DFT results

Calculations on the gas-phase protolysis Rh(hfac)(CO)2 + HN(CH3)2 → Rh(N(CH3)2)(CO)2 + Hhfac (Hhfac: hexafluoroacetylacetone (enol), hfac: hexafluoroacetylacetonate) with ωB97X-D3(BJ) yield a d(Rh-O) for the reacting bond of reactant 1 of 2.05 Å, a Mayer bond order of the reacting Rh-O bond in the first reactant of 0.74, a q(Rh) (Hirshfeld, reactant 1) of 0.25 e, a r(H-N) for the reacting bond of reactant 2 of 1.01 Å and a H–N Mayer bond order in the second reactant (reacting bond) of 0.98.